Simulation summary

Formula; Space group; Case; Method; Remark; V/N [Å^3/atom]
orthorhombic TiTaB4; Pmma; 2 + 2 superlattice; r²SCAN; -; 8.8
orthorhombic Na2GeBr4; Cmmm; -; PBEsol; -; 29.2
tetragonal SnMgAg; I4mm; -; HSE06; doubtful: it relaxed to a cell whose proportions differ from the given one's by over 8%; 21.6
orthorhombic MoC; Cmcm; at 8 GPa; PBEsol; -; 10.4